formula & space group & case & functional & remark & result \\
\hline
ordered In$_{0.5}$Ga$_{0.5}$S & R3m & isolated sheet, 3-layer stack & PBE+D3(BJ) & doubtful & conduction band minimum below the vacuum level 4.31 eV \\
ordered In$_{0.5}$GaAl$_{0.5}$O$_{3}$ & R3 & neutral Li interstitial defect, 40-atom simulation cell, with respect to the elemental phases & PBEsol+D3(BJ) & doubtful: it includes the strain energy of another functional's geometry & ΔE$_{f}$ -0.16 eV \\
CoPdGe2 & P21 & (001) surface, 9.7 Å film & LDA & - & computed bandgap 0.00 eV \\
HfSnS2Se2 & Pm & sheet, 1 layer & SevenNet-0+D3(BJ) (machine-learned potential) & - & cleavage energy E$_{cl}$ 0.35 J m⁻² \\